According to r2SCAN+rVV10, a surface O atom (bonded to Zn and Ga, and to Zr of the adsorbate; 0.5 Å below the adsorbate-free surface's top heavy atom) beside reacted Zr(NEtMe)4 (turned into C12H33N4Zr (with H from the slab, on Ga and O)) on OH-terminated amorphous InGaZnO4 (6.9 OH nm⁻²) (θ = 0.43 nm⁻²) (remark: one small patch, and a learned potential made the glass; the surface is metastable, as it has a lower form; other products may be lower) has an O-Zn bond distance of 1.88 angstrom, an O-Ga bond distance of 1.96 angstrom and a r(O_surf–Zr_ads) of 2.08 angstrom.